DFT (PBEsol) run on triclinic CuAg3Hg2Si2S8 (P1) finished: cell volume per atom = 20.9 Å^3/atom